Compound  Space group  Case  Theory  Remark  Result
cubic ZrTiMoCu  F-43m, No. 216  Ti-site Ta, 1 in 8  HSE06  -  substitution energy 0.19 eV
cubic YAg5  F-43m, No. 216  Ag-site Pt (6-fold site), 1 in 20  r²SCAN+SOC  -  electronic density of states near the Fermi level (within about 0.4 eV) 0.459 states/eV per atom
hexagonal Nb3GaC2  P6_3/mmc, No. 194  Nb-site Hf (3-fold site), 1 in 24  HSE06  -  substitution energy -0.24 eV
trigonal RbCaVCl6  P312, No. 149  neutral native Ca interstitial, 27-atom cell  r2SCAN  -  maximum host-atom displacement 0.272 Å
Po3Bi2  R-3m  sheet, 2 layers  PBEsol+D3  -  conduction band minimum below the vacuum level 4.53 eV
hexagonal Li3PdGa2Al3  P-62m, No. 189  -  BEEF-vdW  -  electronic density of states near the Fermi level (within about 0.4 eV) 0.297 states/eV per atom
triclinic BaGe7As10P2  P-1, No. 2  -  SevenNet-l3i5 (machine-learned potential)  -  bulk elastic modulus 27 GPa
tetragonal Mg2HfIn  P4/mmm, No. 123  -  r²SCAN+D3(BJ)  -  electronic density of states near the Fermi level (within about 0.4 eV) 0.415 states/eV per atom
hexagonal La3NiSn  P6_3/mmc, No. 194  (10-10)-oriented surface, 6.4 Å film  r²SCAN+rVV10  doubtful  electronic density of states near the Fermi level (within about 0.2 eV) 0.989 states/eV per atom
trigonal InGa2AsSb2  P3m1, No. 156  Ga-site Si (site 2 of 4), 1 in 12  r2SCAN  doubtful  substitution energy 1.33 eV
hexagonal PbGe5Se6  P-62m, No. 189  -  HSE06  doubtful: the cell and its end members may not have kept one structure  mixing energy relative to PbSe and GeSe in the P63/mmc structure 12.71 meV per atom
orthorhombic WTiC2  Pmm2, No. 25  neutral C vacancy (next to 4 Ti and 2 W), 32-atom cell  HSEsol  -  electronic density of states near the Fermi level (within about 0.4 eV) 0.529 states/eV per atom